First-principles data

crystal	case	theory	remark	result
interstitial H at the interface between SiO2 and Si0.75Ge0.25(001) strained to the Si lattice	0.9 Å into the amorphous SiO2 from interface 2, bonded to 1 O at charge +1, bonded to 1 Si at charge -1, Fermi level at the VBM of Si0.75Ge0.25, against H2 molecules	hybrid DFT (HSE06)	one site in one model; a lower state of another sort isn't counted; not checked against measurements	formation energy (charge -1) 2.00 eV
O* on Ru(0001) with 2.9 pre-adsorbed CH2CHCH2* per nm²	supercell area of 1.02 nm²	r2SCAN+rVV10//rev-vdW-DF2	the same calculation in rev-vdW-DF2 missed its lab check on clean surfaces	formation energy (against H2O(g) and H2(g)) -0.67 eV; change in adsorption energy from the clean surface (positive if weaker) 0.05 eV
Si on C's site near the interface of SiO2 on 4H-SiC(11-20)	6.8 Å into the 4H-SiC from interface 1, at a site bonded to 4 Si, Fermi level at the VBM of 4H-SiC, against Si and graphite	DFT (r2SCAN)	one site in one model; not checked against measurements	formation energy (charge +1) 4.21 eV; formation energy (charge 0) 4.24 eV
O interstitial in amorphous In-Zn-O (In:Zn = 1:5)	site stable as a peroxide at charge 0, O coordinated by In (2.16 Å) and In (2.21 Å), its partner O by Zn (1.97 Å) and Zn (2.00 Å), with EF at the CBM and the chemical potential taken from ½O2	HISS	a learned potential made the glass; not checked against measurements, and a related check on crystals missed; one site in one model; includes a lasting rearrangement of the glass	formation energy (charge -2) -2.16 eV
Pt(CH3)(cod) adsorbed on Pt(111)	cod: 1,5-cyclooctadiene	rev-vdW-DF2	this method missed its lab check	formation energy (against Pt(s), CH4(g) and H2(g)) 7.03 eV
H interstitial near the interface between HfO2 and In-terminated InAs(001)	0.8 Å into the amorphous HfO2 from interface 1, the upper cation-terminated (001) face of InAs against HfO2, bonded to 1 O at charge +1, bonded to 1 Hf + 1 In at charge -1, Fermi level at the VBM of InAs, against H2 molecules	HISS	one site in one model; not checked against measurements	formation energy (charge +1) -1.31 eV; formation energy (charge -1) 1.60 eV
RhCl adsorbate on Rh(100)	-	r2SCAN+rVV10//rev-vdW-DF2	the same calculation in rev-vdW-DF2 missed its lab check	formation energy (against Rh(s), HCl(g) and H2(g)) -0.58 eV
a Ga vacancy near the interface of SiO2 on the polar faces of Al0.25Ga0.75N	5.8 Å into the Al0.25Ga0.75N from interface 1, the metal face, (0001), of Al0.25Ga0.75N against SiO2, at a site bonded to 4 N, Fermi level at the VBM of Al0.25Ga0.75N, against α-Ga	DFT (r2SCAN)	one site in one model; not checked against measurements	formation energy (charge 0) 7.38 eV; formation energy (charge -1) 8.44 eV
SiH3SiH2 adsorbed on Ni-terminated δ-Ni2Si(100) (axes b < a < c) precovered with 2.9 PF3 per nm²	supercell area of 1.05 nm²	rev-vdW-DF2	this method missed its lab check on clean surfaces; the layer rearranges into a higher form than its reference, and a lower one may exist	formation energy (against SiH4(g) and H2(g)) -2.47 eV
SiCl2N(CH3)2 adsorbed on the (110) facet of Mo5Si3 with Si as the terminating layer	-	rev-vdW-DF2	this method missed its lab check	formation energy (against CH4(g), NH3(g), SiH4(g), HCl(g) and H2(g)) -1.70 eV
F interstitial in amorphous In-Zn-O (In:Zn = 1:2)	site where it relaxes to a fluoride ion in the -1 charge state, F coordinated to two In (2.21, 2.23 Å) and one Zn (2.33 Å), Fermi level at the CBM, referenced to ½F2	DD-PBE0	a learned potential made the glass; not checked against measurements; one site in one model	formation energy (charge -1) -3.26 eV
Al(CH3)F on Al/Rh-terminated RhAl(110) with 6.9 preadsorbed Al(CH3) per nm²	supercell area of 1.01 nm²	rev-vdW-DF2	this method missed its lab check on clean surfaces; the layer rearranges into a higher form than its reference, and a lower one may exist; an adsorbed state may be short-lived	formation energy (against Al(s), CH4(g), HF(g) and H2(g)) -0.95 eV; change in adsorption energy from the clean surface (positive if weaker) 1.52 eV
Cl interstitial in amorphous Ga-Zn-O (Ga:Zn = 1:2)	at a site where it relaxes in charge state -1 to a chloride ion with Cl–Zn bond lengths of 2.35, 2.42 and 2.55 Å, Fermi level at the CBM, relative to ½Cl2	HISS	a learned potential made the glass; not checked against measurements; one site in one model	formation energy (charge -1) -2.22 eV
an O vacancy near the interface of GeO2 on Ge(001)	2.7 Å into the amorphous GeO2 from interface 1, at a site bonded to 2 Ge, Fermi level at the VBM of Ge, against O2 molecules	hybrid DFT (HSE06)	one site in one model; includes a wider rearrangement of the stack; its rebonding leaves an atom further out short of a bond; not converged with the cell's size; not checked against measurements	formation energy (charge -2) 4.78 eV
HfH(NH2)CpCl adsorbed on Hf/N-terminated HfN(100)	-	optB88-vdW//rev-vdW-DF2	the same calculation in rev-vdW-DF2 missed its lab check	formation energy (against Hf(s), CH4(g), HCl(g), NH3(g) and H2(g)) -1.26 eV
SiHI2 adsorbed on the Si-terminated CoSi2(111) surface pre-covered by 9.0 Cl nm⁻²	supercell area of 1.12 nm²	RPBE//rev-vdW-DF2	the same calculation in rev-vdW-DF2 missed its lab check on clean surfaces; may include a further rebuilding of the surface	formation energy (against HI(g), SiH4(g) and H2(g)) 1.91 eV
atomic Al adsorbed on Al-terminated γ-TiAl(110) precovered with 17.5 Al per nm²	supercell area of 1.37 nm²	optB88-vdW//rev-vdW-DF2	the same calculation in rev-vdW-DF2 missed its lab check on clean surfaces	formation energy (against Al(s)) 0.06 eV; change in adsorption energy from the clean surface (positive if weaker) -0.14 eV
interstitial H near the interface of amorphous Al2O3 on bixbyite In2O3(001)	2.1 Å into the bixbyite In2O3 from interface 1, bonded to 1 O at charge +1, bonded to 1 In at charge -1, Fermi level at the VBM of bixbyite In2O3, against H2 molecules	HISS	one site in one model; its depth differs with its charge; not checked against measurements	formation energy (charge +1) -3.48 eV
CH2CH2CHCHCH ring adsorbed on Al/Ru-terminated RuAl(110)	-	optB88-vdW//rev-vdW-DF2	the same calculation in rev-vdW-DF2 missed its lab check	formation energy (against CH4(g) and H2(g)) 3.88 eV
H* on Si-terminated tetragonal WSi2(112) with additional Si preadsorbed at a coverage of 9.6 nm⁻²	supercell area of 1.24 nm²	rev-vdW-DF2	this method missed its lab check on clean surfaces; the surface itself rearranges	formation energy (against H2(g)) -0.42 eV; change in adsorption energy from the clean surface (positive if weaker) 0.16 eV
SiHI2* on Si-terminated NbSi2(10-12) precovered by CH3O* at 7.8 nm⁻²	supercell area of 1.53 nm²	RPBE//rev-vdW-DF2	the same calculation in rev-vdW-DF2 missed its lab check on clean surfaces; the surface itself rearranges; includes a transfer of charge that depends on the cell, and is probably overstated	formation energy (against HI(g), SiH4(g) and H2(g)) -0.49 eV
C_i near the Al2O3/4H-SiC(0001) interface	0.5 Å into the amorphous Al2O3 from interface 2, the C face, (000-1), of 4H-SiC against Al2O3, bonded to 1 C + 3 Si at charge +2, bonded to 2 Al + 1 C + 1 Si at charge -4, Fermi level at the VBM of 4H-SiC, against graphite	DFT (r2SCAN)	one site in one model; includes a wider rearrangement of the stack; involves a charge that breaks a bond of the interface's own; the defect moves or rebonds away from this site; not checked against measurements	formation energy (charge -4) 8.96 eV
interstitial O atom in the vicinity of the a-La2O3/a-SiO2 interface	4.4 Å into the amorphous La2O3 from interface 1, bonded to 2 La + 1 Si at charge +2, bonded to 2 La + 1 Si at charge -2, Fermi level at the VBM of amorphous La2O3, against O2 molecules	HISS	one site in one model; the defect moves or rebonds away from this site; its depth differs with its charge; not checked against measurements	formation energy (charge +2) -3.86 eV
interstitial C atom in the vicinity of the a-SiO2/a-InGaZnO4 interface	1.4 Å into the amorphous InGaZnO4 from interface 2, bonded to 1 Ga + 2 O at charge +2, bonded to 2 O + 1 Zn at charge 0, Fermi level at the VBM of amorphous InGaZnO4, against graphite	hybrid DFT (HSE06)	one site in one model; not converged with the cell's size; not checked against measurements	formation energy (charge +2) -2.60 eV